Computed values

elementary step AlH(CH₃)₂I(ads) + Cu(ads) → AlH(CH₃)I(ads) + Cu(CH₃)(ads) on θ-CuAl₂(101) (Al/Cu termination)
functional: harmonic transition-state theory on RPBE//rev-vdW-DF2
remark: the barrier may be far too high, as the path may not begin at the reactant's lowest pose; only an estimate, as no saddle converged; further bonds break past the saddle
log10 of the site-normalized backward rate constant in s⁻¹ at unit coverages, 300 °C: 5.5

cubic cobalt disilicide (CoSi₂) in Fm3̄m, diffusion of interstitial B, at rest B takes a site of Co and pushes that atom out, under 1 bar each of B2H6 and H2, as if the solution stayed dilute and no compound formed
functional: r²SCAN + harmonic transition-state theory
remark: not checked against measurements; the lowest interstitial has a host atom off its site, which may take a high barrier to reach; in the undisturbed crystal it would dissolve less, bind to vacancies much more strongly and perhaps move faster; reaching this path from the most stable site may cost more; beyond the dilute limit, so only a formal value
log10 P (permeability in atoms/m/s, T = 400 °C): 4.9
log10 P (permeability in atoms/m/s, T = 800 °C): 13.8

an N vacancy with added H near the interface of Si3N4 on the polar faces of Al0.25Ga0.75N, 1.2 Å into the amorphous Si3N4 from interface 1, the metal face, (0001), of Al0.25Ga0.75N against Si3N4
functional: TASK
remark: one site in one model; a metastable level in HSE06; the passivant doesn't stay bonded at the defect; its depth differs with its charge; the same calculation in HSE06 missed its lab check
E_t − E_v (+2/+1), Al₀.₂₅Ga₀.₇₅N: 1.84 eV

α-aluminum(III) oxide in R3̄c, S-on-O substitution, charge +1, spin 1/2, about C2 symmetry, nucleus: O with 4 Al at 1.84 to 2.06 Å, 2.74 Å from the atom with the most spin, mean of 2 alike
functional: r²SCAN on HSE06 geometries
remark: this charge is never the stable one
¹⁷O nuclear quadrupole coupling e²Qq/h: 2.37 MHz
Voronoi atomic spin population ρ: 0.013 electrons

Cl on O's site in amorphous In-Ga-Zn oxide (In:Ga:Zn = 1:1:2), at an O site originally bonded to Ga at 1.88 Å, Zn at 2.02 Å, Zn at 2.07 Å, Zn at 2.08 Å, Fermi level at the conduction band minimum, against ½Cl2 and ½O2
functional: HISS
remark: a learned potential made the glass; not checked against measurements; one site in one model; may include the glass's own relaxation
E_form, charge state +1: 2.10 eV

a single Sb adatom at an A step (with a square microfacet) of Cu(111)
functional: PBEsol
remark: not checked against measurements
atomic adsorption energy at the ascending step edge, relative to the free atom (negative if bound): -4.510 eV

uncovered (0001) face of ruthenium, S atom (bonded to C, and to Ru of the surface) of intact adsorbed COS, coverage 0.99 per nm²
functional: RPBE ΔSCF on r²SCAN+rVV10 geometries
remark: its lab check passed, but had no case like this; at best metastable, as a reacted form is lower
BE(S 2p3/2) relative to the Fermi edge with single-line experimental calibration: 163.54 eV

amorphous InGaZnO_x (In/Ga/Zn molar ratio 5/1/3), O atom (neighbours Ga at 1.88 Å (which has 5 O), Zn at 1.94 Å (5 O), Zn at 2.03 Å (4 O), In at 2.31 Å (6 O); 2.54 Å from the defect) at interstitial H (charge -1; as H on metal; nearest metals Zn at 1.7 Å, Zn at 1.9 Å, In at 2.3 Å, Ga at 2.4 Å and Zn at 3.1 Å)
functional: HSE06 on r²SCAN geometries
remark: such values missed their lab check; a learned potential made the glass; usually not the lowest form at this charge
C_Q(¹⁷O): 1.62 MHz
EFG asymmetry parameter η: 0.59